Simulation summary

Within PBE, Sb substituting for Si in ZnSiO3 in R32 (1 in 8) is found to have a total magnetization of the cell of 0.924 μB and a maximum site-projected spin moment of 0.216 μB. Within AM05, the (010) surface of HfTiSi4 in Amm2 (5.4 Å film) is found to have a theoretical energy gap of 0.00 eV. An ultrathin sheet of 2H-WSSe (number of layers: 3) was studied in rev-vdW-DF2 (remark: doubtful), where its CBM depth below vacuum equals 3.56 eV. Within PBE+D3(BJ), $\mathrm{Sr_{K}}$ (site 2 of 3) in ordered KCl$_{0.8}$Br$_{0.2}$ in R$\bar{3}$m, rhombohedral (x_Sr = 6.67%) (remark: doubtful: the moment doesn't fit the electron count, so bands are partly filled on this k-mesh) is found to have a total magnetization of the cell of 0.553 μB and a maximum site-projected spin moment of 0.043 μB. Within r2SCAN, a neutral Fe vacancy in FeNiB2 in Amm2 (24-atom cell) is found to have a DOS within ~0.4 eV of E$_F$ of 0.312 states/eV per atom, a spin polarization P close to the Fermi level of 3.63 %, a total magnetization of the cell of 6.752 μB and a maximum site-projected spin moment of 1.514 μB. Within PBEsol, Ga substituting for Ge (site 1 of 2) in a sheet of GeAsSe (25% Ga) (remark: doubtful) is found to have a total magnetization of the cell of 0.474 μB and a maximum site-projected spin moment of 0.037 μB. H substituting for N in TaNbN2 in P-6 (1 in 18) was studied in PBEsol, where its DOS within ~0.4 eV of E$_F$ equals 0.195 states/eV per atom. Bi substituting for Ge (4-fold site) in Ge5SiN8 in R-3m (1 in 10) was studied in SCAN (remark: doubtful), where its theoretical largest eigenvalue gap in the neighborhood of the Fermi level equals 0.422 eV.